Calculated properties

tetragonal AgCaF6Sc (P42nm), p-type transport | HSE06 with spin–orbit coupling (remark: The holes are so heavy that they may hop rather than move in bands, which the calculation assumes) | Seebeck coefficient S at T = 600 K and doping concentration 1e+18 cm⁻³ 825 μV/K | Seebeck coefficient S at T = 600 K and doping concentration 1e+19 cm⁻³ 626 μV/K | Seebeck coefficient S at T = 600 K and doping concentration 1e+20 cm⁻³ 427 μV/K | Seebeck coefficient S at T = 600 K and doping concentration 1e+21 cm⁻³ 224 μV/K